Computed values

| formula | space group | case | experiment | theory | remark | result |
|---|---|---|---|---|---|---|
| Ba3B2Ti3O12 | P-62m | +1.6% biaxial strain in the (0001) plane, other dimensions held | - | DFT (PBEsol) | - | lowest zone-center optical phonon frequency (negative if imaginary) -135.6 1/cm; average ε_∞ 5.031; n_∞ (orientational average) 2.243; Δn (n_e − n_o) 0.186 |
| Sr3TiSn2O9 | P-3m1 | - | - | r²SCAN-L | - | volume per atom 13.0 A^3/atom |
| TaAlPt3 | Cmcm | on the lattice of TaAlRu3 | - | r²SCAN+SOC | - | theoretical energy band gap 0.00 eV |
| BeAl2Te2Se2 | P1 | - | - | r²SCANh | - | theoretical energy band gap 2.85 eV |
| ordered Ga0.25Al0.75As | P-43m | +1.5% biaxial strain in the (001) plane | unstrained Ga0.25Al0.75As (alloy, F-43m): smallest direct gap 2.42 eV (300 K, Schottky barrier photoresponse) | DFT (r2SCAN) | - | theoretical minimum direct energy gap 1.532 eV |
| Rb3ClBr2 | P-3m1 | - | - | DFT (LDA) | - | lowest zone-center optical phonon frequency (negative if imaginary) 57.15 1/cm |
| MgTa2C | R-3m | - | - | PET-OMAD-S (machine-learned potential) | - | Hill-averaged shear modulus G_H 78.74 GPa; Hill Young's modulus E_H 197.6 GPa; C11 282.8 GPa; C12 62.63 GPa; C13 74.83 GPa; C33 223.9 GPa |
| VHfNbC3 | P-3m1 | - | - | DFT (LDA) | doubtful: it includes the strain energy of another functional's geometry | enthalpy of formation -0.67 eV/atom |
| LaYTa2O8 | P2 | +1.2% biaxial strain in the (001) plane | - | DFT (r2SCAN) | - | longest Ta bond length in the first coordination shell 2.222 angstrom; out-of-plane strain normal to (001) -0.872 % |
| ordered Cd0.4Zn0.6O | Cm | -2.4% uniaxial strain along [100] | Cd0.4Zn0.6O (alloy, wurtzite, P63mc): optical gap 2.95 eV (direct, electrodeposited polycrystalline film, optical transmission) | DD-RSH-CAM | - | theoretical energy band gap 2.42 eV |
| ordered Cu2Sn0.5Si0.5S3 | Cm | - | - | hybrid DFT (HSE06) | - | lattice parameter a 6.536 angstrom; b lattice parameter 11.28 angstrom; c-axis lattice parameter 6.226 angstrom; volumetric mass density 4.293 g/cc; mean NN distance 2.240 angstrom; lattice parameter β (conventional cell) 90.32 deg |
| rhombohedral BiFeO3 | R3c | +2% biaxial strain in the (10-10) plane | BiFeO3 (perovskite): saturation moment per atom 0.01 μB (in a saturating field, 5 K, weak ferromagnetism of canted antiferromagnet, epitaxial film, SQUID magnetometry) | DSH | - | magnetic moment 0.00 Bohr magnetons per atom |